| formula | case | theory | remark | result |
|---|---|---|---|---|
| α-cristobalite SiO2(101) with 4.9 single silanols per nm² | reaction O-Si(SiCl3)(OH)2* + H2O → O-Si(OH)3* + SiHCl3 (co-reactant's ligand exchange; following O-H* + Si2Cl6 → O-Si(SiCl3)Cl2* + HCl and then O-Si(SiCl3)Cl2* + H2O → O-Si(SiCl3)Cl(OH)* + HCl and then O-Si(SiCl3)Cl(OH)* + H2O → O-Si(SiCl3)(OH)2* + HCl; the grafted Si is bonded to one O of the surface; SiCl3 = trichlorosilyl), 1.63 nm² cell | transition-state theory on RPBE//r²SCAN+rVV10 | r2SCAN+rVV10 missed its lab check on barriers; a higher saddle may lie on the way | log_10 k(300 °C) for barrier crossing by the adsorbed reactant (k in s⁻¹) -2.4; log_10 k(400 °C) for barrier crossing by the adsorbed reactant (k in s⁻¹) -0.3 |
| β-Si3N4(0001) with 6.0 NH2 and 6.0 NH per nm² | etch step (*N)2(*NH)SiCl + HF(g) + H2O(g) → (*N)2SiClF···*NH2 + H2O(g) (HF adding across the Si-N back bond (to *NH), with H2O as the proton's relay), 1.50 nm² cell | transition-state theory on HSE06-D3(BJ)//r²SCAN+rVV10 with a CCSD(T) cluster correction | r2SCAN+rVV10 missed its lab check on barriers | log10 of the forward rate constant (s⁻¹) at 25 °C, starting from the adsorbed reactant -18.6; log10 of the forward rate constant (s⁻¹) at 250 °C, starting from the adsorbed reactant -5.3; log10 of the forward rate constant (s⁻¹) at 600 °C, starting from the adsorbed reactant 1.8 |
| clean Si(111)-2×2 with adatoms | reaction Si4H10(g) → Si2H5* + Si2H5* (dissociative adsorption; Si2H5 goes to the Si rest atom and Si2H5 to the Si adatom) at an adatom and the nearest rest atom (bare Si and bare Si), 1.54 nm² cell | transition-state theory on rev-vdW-DF2//r²SCAN+rVV10 | r2SCAN+rVV10 missed its lab check on barriers | base-10 logarithm of the rate constant (s⁻¹) at 400 °C, with the adsorbed state as the initial state 9.9; base-10 logarithm of the rate constant (s⁻¹) at 600 °C, with the adsorbed state as the initial state 10.5; base-10 logarithm of the rate constant (s⁻¹) at 800 °C, with the adsorbed state as the initial state 10.8; base-10 logarithm of the rate constant (s⁻¹) at 1000 °C, with the adsorbed state as the initial state 11.1 |
| Ge(100)-(2×1):H with one H per dimer atom | etch step (*Ge)2GeCl2 → the surface without it + GeCl2(g) (GeCl2 leaving; once the site has reacted with 1 HCl), 1.28 nm² cell | transition-state theory on RPBE//r²SCAN+rVV10 | r2SCAN+rVV10 missed its lab check on barriers; the products lie above the transition state; the saddle may be that of another motion | lg(k/s⁻¹) for surmounting the energy barrier at 25 °C -0.9; lg(k/s⁻¹) for surmounting the energy barrier at 250 °C 5.8; lg(k/s⁻¹) for surmounting the energy barrier at 600 °C 9.4 |